Simulation summary

* V2Mn5Co2Al3 (space group I4mm): r²SCAN V/N 13.0 Å³ per atom
* LiAg$_{2}$Sb (space group Cmcm): r²SCAN V/N 18.5 Å³ per atom